| crystal | symmetry | case | functional | remark | workfunction [eV] |
|---|---|---|---|---|---|
| Zr₃N (101̄0) | #167 | thickness t = 8.1 Å | r2SCAN+D3(BJ)-ATM | - | 3.04 |
| La₂AuCu (100) | #31 | thickness t = 9.3 Å | HSE12 | - | 3.09 |
| MgAgCu₂ (100) | #139 | thickness t = 7.7 Å | SCAN+rVV10 | doubtful: the k-mesh, or the interpolation on it, may be too coarse | 4.05 |
| Pt3Si | C2/m | (110) surface, 9.1 Å film | HISS | - | 5.51 |
| CoAuSn₄ | - | (101̄0)-oriented slab, ≈8-Å-thick layer, film plane {211} in the underlying cubic frame, outermost Sn exchanged for Sb | DFT-r2SCAN | doubtful: a label or description may not fit the structure that was computed | 4.48 |
| Ta₃W₂Ru (110) | #123 | thickness t = 9.0 Å | vdW-DF2 | - | 4.94 |
| Sr₅MgIn₄ (110) | #123 | thickness t = 11.4 Å | DFT-r2SCAN | - | 2.88 |
| Y₃Au₂Ge₄ (010) | #12 | thickness t = 8.7 Å | TM | - | 3.73 |
| La₂Pd₂Sn (101) | #127 | thickness t = 12.2 Å | DFT-r2SCAN | - | 2.88 |
| Fe5Pt3PdNi | P4mm | (110) surface, 5.6 Å film | DFT-PBEsol | - | 4.99 |
| ZnIn₈ | - | (100)-oriented slab, ≈10-Å-thick layer, film plane {110} in the underlying cubic frame, outermost In exchanged for Hg | mTASK | - | 3.79 |
| HfZrAsP | P-3m1 | (11-20) surface, 7.4 Å film | DFT-PBEsol | - | 4.06 |
| Cu2VS4 | - | As substituting for S in a sheet, 1 in 16 | DFT-PBEsol | doubtful | 5.79 |
| AgIn₄ (001) | #87 | thickness t = 9.8 Å | DFT-PBEsol | doubtful: the cells may differ in a second way, such as a distortion that only some of them made, so their differences needn't come from the stated change | 3.97 |
| MnFe₃Ni (110) | #107 | thickness t = 7.9 Å | WC | - | 4.66 |
| Y₅RuCu₄ | - | (110)-oriented slab, ca. 7 Å thick, outermost copper exchanged for gold | optPBE-vdW | - | 3.71 |
| MoIr | P4/mmm | (101) surface, 8.9 Å film | DFT (LDA) | - | 5.28 |
| Ag₈In (100) | #139 | thickness t = 8.7 Å | r2SCAN+D3(BJ)-ATM | - | 4.20 |
| Au₃SbBi₂ (100) | #63 | thickness t = 13.6 Å | AM05 | - | 4.04 |
| KRh2P2 | I4/mmm | (100) surface, 5.8 Å film | MS-B86bl | - | 3.94 |
| Ba₂Sr₃Pd (100) | #71 | thickness t = 8.8 Å | DFT-r2SCAN | - | 2.46 |
| MgHf2Ir3 | P4/mmm | (101) surface, 9.0 Å film | DFT-PBEsol | - | 3.83 |
| SnAu | - | (110)-oriented slab, ~15 Å thick | DFT-HSE06 | - | 4.29 |
| Pd₂Au₂Bi | - | (100)-oriented slab, roughly 14 angstroms thick, using the ordered phase's crystallographic axes, outermost gold atoms replaced by copper | WC | - | 4.49 |
| Zr₂Ta₃Ge₄ (100) | #14 | thickness t = 13.0 Å | HSE12 | - | 4.60 |
| Sr2Bi3 | Pnna | (001) surface, 6.6 Å film | r2SCAN+rVV10 | - | 3.63 |
| TiMo₄ (0001) | #166 | thickness t = 4.5 Å | DFT (LDA) | - | 3.60 |
| Ti2NbIn | Fm-3m | (110) surface, 11.6 Å film | DFT (LDA) | - | 4.22 |
| Pd3AuSn | C2/c | (001) surface, 6.9 Å film | DFT-PBEsol | - | 4.94 |
| YbAl3 | - | (311) film, about 8 Å thick, with In for the outermost Al | DFT-HSE06 | - | 3.54 |
| FePt2 | P-62m | (10-10) surface, 19.1 Å film | r2SCAN+rVV10 | - | 5.13 |
| Y3Ru2In | P4/mmm | (101) surface, 9.8 Å film | DFT-HSE06 | - | 3.57 |